a Mg$_4$Pd$_2$Ag$_3$(10-10) slab (P-3m1, no. 164) (t$_{film}$ = 7.8 Å) was studied in MACE-MPA-0 (machine-learned potential), where its surface energy σ equals 1.1 J m-2. Within r2SCAN+D3(BJ), a Lu$_2$O$_2$Se(11-20) slab (P6$_3$/mmc, no. 194) (t$_{film}$ = 5.6 Å) is found to have a surface energy σ of 1.4 J m-2. a TaCuZn$_2$(110) slab (P4/mmm, no. 123) (t$_{film}$ = 5.9 Å) was studied in MS1 (remark: doubtful: it includes the strain energy of another functional's geometry), where its surface energy σ equals 2.0 J m-2. a CoPdNi$_2$(11-20) slab (R3m, no. 160) (t$_{film}$ = 5.1 Å) was studied in DFT (PBEsol), where its surface energy σ equals 2.3 J m-2. a Fe$_4$CoAl$_2$(0001) slab (R-3m, no. 166) (t$_{film}$ = 17.3 Å) was studied in DFT (LDA) (remark: doubtful: it includes the strain energy of another functional's geometry), where its surface energy σ equals 3.4 J m-2. The (11-20) surface of NaLiTa2S4 (P-3m1) (8.3 Å film) was studied in r2SCAN+D3(BJ)-ATM, where its surface energy σ equals 1.7 J m-2. Within MACE-MPA-0 (machine-learned potential), an YScCS(11-20) slab (R3m, no. 160) (t$_{film}$ = 3.6 Å) is found to have a surface energy σ of 1.2 J m-2. Within WC, a CaPtGeSi$_2$(100) slab (I4mm, no. 107) (t$_{film}$ = 12.8 Å) (remark: doubtful: it includes the strain energy of another functional's geometry) is found to have a surface energy σ of 1.0 J m-2. Within hybrid DFT (HSE06), a Nb$_2$Rh(101) slab (I4/mcm, no. 140) (t$_{film}$ = 4.0 Å) (remark: doubtful: it includes the strain energy of another functional's geometry) is found to have a surface energy σ of 2.4 J m-2. a MgTi$_2$Pt$_2$(100) slab (P4/mbm, no. 127) (t$_{film}$ = 11.3 Å) was studied in EAM (force field), where its surface energy σ equals 1.4 J m-2. a GdCr$_2$Si$_2$(100) slab (I4/mmm, no. 139) (t$_{film}$ = 5.7 Å) was studied in DFT (PBEsol) (remark: doubtful: the cells may be in different spin or electronic states, so their differences needn't come from the stated change), where its surface energy σ equals 2.1 J m-2. Within DFT (PBEsol), a BaIr$_2$BAs(100) slab (I4mm, no. 107) (t$_{film}$ = 11.9 Å) is found to have a surface energy σ of 1.4 J m-2. a V$_8$Mo(100) slab (I4/mmm, no. 139) (t$_{film}$ = 4.5 Å) was studied in DFT (PBEsol), where its surface energy σ equals 2.8 J m-2. Within SevenNet-0 (machine-learned potential), a NiAuSn$_3$(100) slab (P2$_1$/c, no. 14) (t$_{film}$ = 13.1 Å) is found to have a surface energy σ of 0.2 J m-2. Within DFT (r2SCAN), a Mg$_6$AuGa(100) slab (I4/mmm, no. 139) (t$_{film}$ = 9.8 Å) is found to have a surface energy σ of 0.7 J m-2. a Sc$_2$NO(001) slab (C2/c, no. 15) (t$_{film}$ = 8.9 Å) was studied in HISS (remark: doubtful: it includes the strain energy of another functional's geometry), where its surface energy σ equals 1.4 J m-2. Within hybrid DFT (HSE06), a Nb$_2$CN(11-20) slab (P-6m2, no. 187) (t$_{film}$ = 4.5 Å) (remark: doubtful: it includes the strain energy of another functional's geometry) is found to have a surface energy σ of 3.1 J m-2. Within MACE-MPA-0 (machine-learned potential), the (0001) surface of Mn3Fe (P63/mmc) (11.7 Å film) is found to have a surface energy σ of 2.5 J m-2. The (11-20) surface of Sc4Pt3Ga (R-3m) (6.9 Å film) was studied in DFT (PBEsol), where its surface energy σ equals 1.3 J m-2. Within r2SCAN+SOC, the (100) surface of YPd2Sn2 (P4/nmm) (4.4 Å film) (remark: doubtful: it includes the strain energy of another functional's geometry) is found to have a surface energy σ of 0.9 J m-2. Within HSEsol, a Fe$_4$Co(001) slab (Fmmm, no. 69) (t$_{film}$ = 9.9 Å) (remark: doubtful: it includes the strain energy of another functional's geometry) is found to have a surface energy σ of 2.5 J m-2. Within r2SCAN+rVV10, the (010) surface of TiCoP (Pnma) (3.5 Å film) is found to have a surface energy σ of 2.9 J m-2. Within hybrid DFT (HSE06), the (010) surface of IrRhGe4 (I41/amd) (8.3 Å film) (remark: doubtful: it includes the strain energy of another functional's geometry) is found to have a surface energy σ of 1.2 J m-2. Within DFT (r2SCAN), the (010) surface of CsBr3 (Pnma) (6.5 Å film) is found to have a surface energy σ of 0.1 J m-2.